First-principles data

Crystal & Space group & Case & Method & Result \\
\hline
orthorhombic AlSc3O6 & Cmc2_1 & at 600 K & r2SCAN meta-GGA & lattice thermal conductivity (κ_l) along [100] 2.9 W m-1 K-1; κ_L,b 2.2 W m-1 K-1; phonon thermal conductivity parallel to c 3.5 W m-1 K-1 \\
TiOBr & Pmmn & at 600 K & r2SCAN+U+rVV10 & phononic part of the thermal conductivity 4.1 W m-1 K-1; k_L (no isotope scattering) 4.1 W m-1 K-1; κ_L at 100 nm grain size 3.4 W m-1 K-1; lattice thermal diffusivity (D_lat) 2.0 mm²/s; constant-volume heat capacity 2.10 MJ/(m³ K); heat-capacity-weighted anharmonic linewidth-to-frequency ratio in percent 4.9 \\
spinel Cr2ZnSe4 & - & at 600 K & r2SCAN meta-GGA & phononic part of the thermal conductivity 6.1 W m-1 K-1; k_L (no isotope scattering) 6.1 W m-1 K-1; κ_L at 100 nm grain size 3.6 W m-1 K-1; lattice thermal diffusivity (D_lat) 3.1 mm²/s; constant-volume heat capacity 1.95 MJ/(m³ K); heat-capacity-weighted anharmonic linewidth-to-frequency ratio in percent 1.6 \\
orthorhombic Al2SeO6 & Pnnm & at 600 K & r2SCAN meta-GGA & phononic part of the thermal conductivity 11 W m-1 K-1; k_L (no isotope scattering) 11 W m-1 K-1; κ_L at 100 nm grain size 8.3 W m-1 K-1; lattice thermal diffusivity (D_lat) 2.9 mm²/s; constant-volume heat capacity 3.88 MJ/(m³ K); heat-capacity-weighted anharmonic linewidth-to-frequency ratio in percent 1.8 \\